Calculated properties

When substitutional sulfur adjacent to substitutional antimony in diamond cubic Si (Fd-3m, #227) (q = 0, C3v) is calculated with r2SCAN, the average distance between the defect S and its 3 neighbouring Si atoms in a supercell of 64 lattice sites is 2.318 angstrom and the total magnetic moment (spin contribution) is 1 μ_B.